Q: What does DFT-PBEsol give for the band of the O-H stretch of hydrogen-bonded OH bonded to Si (the higher in wavenumber of 2 such; one mode per cell) at the reacting site after the step Hf-O-H* + AlMe3 → Hf-O-AlMe2* + CH4 (earlier: HfCl4 binds at O-H and loses Cl as HCl, then H2O replaces the grafted group's Cl with OH, releasing HCl (three times)) on α-cristobalite SiO2(101) with 4.9 single silanols per nm² (1.6 nm² cell) (remark: such values missed their lab check in r2SCAN+rVV10; the product may have lower forms)?
A: The harmonic frequency is 3367 cm^-1.